formula  symmetry  system  method  result
Ba₂LaRh intermetallic  P4/nmm  (101) surface, 4.0-Å-thick slab  DFT (r2SCAN)  average nearest-neighbor distance 3.053 Å; slab thickness between the outermost nuclei 2.741 Å; closest atom–atom distance 2.674 Å
sodium aluminum selenide NaAlSe₂  I4̄2d  (110) surface, 9.4-Å-thick slab  hybrid DFT (HSE06)  average nearest-neighbor distance 2.464 Å; slab thickness between the outermost nuclei 8.107 Å; closest atom–atom distance 2.244 Å
palladium indium antimonide Pd₂InSb  P2₁/c  (001) surface, 9.2-Å-thick slab  DFT (r2SCAN)  average nearest-neighbor distance 2.654 Å; slab thickness between the outermost nuclei 8.599 Å; closest atom–atom distance 2.582 Å
Zr₂NbCN₂(110)  I4/mmm  9.0-Å-thick slab  DFT (r2SCAN)  average nearest-neighbor distance 2.172 Å; slab thickness between the outermost nuclei 6.926 Å; closest atom–atom distance 2.039 Å
Ir₄CuGa₃ intermetallic  I4/mmm  (100) surface, 10.6-Å-thick slab  DFT (r2SCAN)  average nearest-neighbor distance 2.546 Å; slab thickness between the outermost nuclei 8.869 Å; closest atom–atom distance 2.491 Å
W₃GeSi₅(110)  I4mm  6.8-Å-thick slab  DFT (r2SCAN)  average nearest-neighbor distance 2.514 Å; slab thickness between the outermost nuclei 5.023 Å; closest atom–atom distance 2.456 Å
ScNbRuRh  F-43m  (110) surface, 8.9 Å film  DFT (r2SCAN)  average nearest-neighbor distance 2.630 Å; slab thickness between the outermost nuclei 7.333 Å; closest atom–atom distance 2.515 Å
Ta₄Nb₅ intermetallic  P3̄m1  (101̄0) surface, 4.0-Å-thick slab  DFT (r2SCAN)  average nearest-neighbor distance 2.609 Å; slab thickness between the outermost nuclei 2.633 Å; closest atom–atom distance 2.492 Å
zirconium titanate  -  (110) thin film, t_film ≈ 7 Å, surface ∥ parent {100}_tet, S replacing the outermost O  DFT-PBEsol  average nearest-neighbor distance 2.030 Å; out-of-plane distance between the outermost atoms 7.998 Å; separation between a replacement atom and the closest atom in the rest of the thin film 2.264 Å
α-iron disilicide(110)  -  5.7-Å-thick slab  DFT (r2SCAN)  average nearest-neighbor distance 2.294 Å; slab thickness between the outermost nuclei 4.049 Å; closest atom–atom distance 2.283 Å
gold indium antimonide Au₃In₄Sb₂  Immm  (010) surface, 9.4-Å-thick slab  DFT (r2SCAN)  average nearest-neighbor distance 2.798 Å; slab thickness between the outermost nuclei 8.115 Å; closest atom–atom distance 2.744 Å
Au2AgZn  R-3m  (11-20) surface, 8.6 Å film  DFT (r2SCAN)  average nearest-neighbor distance 2.666 Å; slab thickness between the outermost nuclei 7.212 Å; closest atom–atom distance 2.584 Å
β-germanium(IV) nitride(0001)  P6₃/m  7.7-Å-thick slab  hybrid DFT (HSE06)  average nearest-neighbor distance 1.783 Å; slab thickness between the outermost nuclei 6.802 Å; closest atom–atom distance 1.706 Å
Ga₂SSeTe(010)  Cm  3.9-Å-thick slab  hybrid DFT (HSE06)  average nearest-neighbor distance 2.297 Å; slab thickness between the outermost nuclei 2.803 Å; closest atom–atom distance 2.197 Å
Sc₆As₅Se(010)  C2/m  17.2-Å-thick slab  DFT (r2SCAN)  average nearest-neighbor distance 2.682 Å; slab thickness between the outermost nuclei 15.71 Å; closest atom–atom distance 2.592 Å
Ti3MoGa2  P4/mmm  (110) surface, 4.5 Å film  DFT (r2SCAN)  average nearest-neighbor distance 2.677 Å; slab thickness between the outermost nuclei 2.711 Å; closest atom–atom distance 2.591 Å
magnesium beryllium selenide MgBeSe₂  P3m1  (112̄0) surface, 7.8-Å-thick slab  DFT (r2SCAN)  average nearest-neighbor distance 2.274 Å; slab thickness between the outermost nuclei 6.556 Å; closest atom–atom distance 2.151 Å
Ca3SiO4Br2  P-1  (110) surface, 8.8 Å film  DFT (r2SCAN)  average nearest-neighbor distance 2.064 Å; slab thickness between the outermost nuclei 9.490 Å; closest atom–atom distance 1.587 Å
NbPd₂ intermetallic  -  (110) thin film, ~9 Å thick, outermost Nb replaced by Ti  DFT-PBEsol  average nearest-neighbor distance 2.618 Å; out-of-plane distance between the outermost atoms 6.896 Å; separation between a replacement atom and the closest atom in the rest of the thin film 2.626 Å
Mg₄PdBi intermetallic  C2/c  (001) surface, 7.9-Å-thick slab  DFT (r2SCAN)  average nearest-neighbor distance 2.694 Å; slab thickness between the outermost nuclei 6.783 Å; closest atom–atom distance 2.616 Å
TaPtZn₂ intermetallic  P4mm  (110) surface, 6.0-Å-thick slab  DFT (r2SCAN)  average nearest-neighbor distance 2.624 Å; slab thickness between the outermost nuclei 4.699 Å; closest atom–atom distance 2.591 Å
CsGdTe4  P4/nbm  (100) surface, 6.8 Å film  DFT-PBEsol  average nearest-neighbor distance 3.008 Å; slab thickness between the outermost nuclei 5.549 Å; closest atom–atom distance 2.790 Å
zinc aluminum selenide(101)  I4̄2m  9.7-Å-thick slab  hybrid DFT (HSE06)  average nearest-neighbor distance 2.338 Å; slab thickness between the outermost nuclei 8.937 Å; closest atom–atom distance 2.255 Å
BaMg₂ intermetallic  P6₃/mmc  (101̄0) surface, 17.0-Å-thick slab  DFT (r2SCAN)  average nearest-neighbor distance 3.341 Å; slab thickness between the outermost nuclei 15.46 Å; closest atom–atom distance 3.060 Å